crystal  space group  functional  remark  result
Au2BaLa  P4/mmm  r2SCAN meta-GGA  -  energy width ΔE of the hyperbolic window 0.00 eV; mean interband ε″ (800–2500 nm) 22
CaIr2ScTa  I-4m2  r2SCAN meta-GGA  -  Ca-3d N(EF) per eV per Ca atom 0.33; Sc-3d N(EF) per eV per Sc atom 0.57; Ta-5d N(EF) per eV per Ta atom 1.40; Ir-5d N(EF) per eV per Ir atom 0.25
CoMnRuSn  F-43m  r2SCAN meta-GGA  metallic, and in good metals electrons carry most of the heat  B/G 2.01; speed of sound (longitudinal) 5.40 km s⁻¹; transverse acoustic velocity 2.95 km s⁻¹; average sound velocity 3.29 km s⁻¹; Debye temperature θD 402 K; κph,min 1.1 W m⁻¹ K⁻¹
GaCr5Se8  C2/m  HSE06 hybrid DFT  -  theoretical electronic band gap 0.83 eV
C16H24CaN6O10S4  P-1  r²SCAN+rVV10  -  closest C–S contact distance 1.70 angstrom; closest Ca–O contact distance 2.30 angstrom
Ti3VZn4  Pmmm  r2SCAN meta-GGA  -  nearest-neighbour spacing d(Zn–Zn) 2.72 angstrom; closest Ti–V contact distance 2.73 angstrom; closest Ti–Zn contact distance 2.75 angstrom; nearest-neighbour spacing d(Ti–Ti) 2.78 angstrom
BRh6Zn5  Immm  r2SCAN meta-GGA  -  interband ε2 at 0.5 eV 66; interband ε2 at 0.75 eV 34; interband ε2 at 1 eV 20; interband ε2 at 1.25 eV 14; interband ε2 at 1.5 eV 12; interband ε2 at 2 eV 15
Nb-1212 (Cu2GdNbO8Sr2)  I4/mcm  r²SCAN shifted to the HSE06 gap  -  static refractive index n(0) 2.25; clamped-ion dielectric permittivity ε(∞) 5.07; optical constant n at 589 nm 2.39; long-wavelength refractive-index anisotropy 0.263; birefringence (λ = 589 nm) 0.373; Abbe number (νd) 10
N3Y2Zr2  C2/m  r2SCAN meta-GGA  -  Bader partial charge averaged over Y sites 1.70 e; Bader partial charge averaged over Zr sites 1.28 e; Bader partial charge averaged over N sites -1.99 e
Mo2NbV6  C2/m  r2SCAN meta-GGA  -  magnitude of CQ(Mo) 1.22 MHz; highest zero-field quadrupole resonance frequency of the Mo nuclei 0.340 MHz
NaPtF6  R-3  r2SCAN meta-GGA  -  Bader partial charge averaged over Na sites 0.92 e; Bader partial charge averaged over Pt sites 2.33 e; Bader partial charge averaged over F sites -0.54 e
PtSbZr  Pnma  r2SCAN meta-GGA  -  interband ε2 at 0.5 eV 37; interband ε2 at 0.75 eV 28; interband ε2 at 1 eV 22; interband ε2 at 1.25 eV 22; interband ε2 at 1.5 eV 24; interband ε2 at 2 eV 20
B2Br8LiRb  R-3  HSE06 hybrid DFT  -  theoretical electronic band gap 5.98 eV
CuNi6Ti  P4/mmm  r2SCAN meta-GGA  -  closest Ni–Cu contact distance 2.48 angstrom; nearest-neighbour spacing d(Ni–Ni) 2.48 angstrom; closest Ti–Ni contact distance 2.51 angstrom
Ga2Ru3Sc  P-3m1  r2SCAN meta-GGA  -  λ at the reflectance dip 550 nm; R_min at the reflectivity dip 38 %
plutonium dihydride (PuH2)  Fm-3m  r2SCAN meta-GGA  -  theoretical band gap with SOC 0.08 eV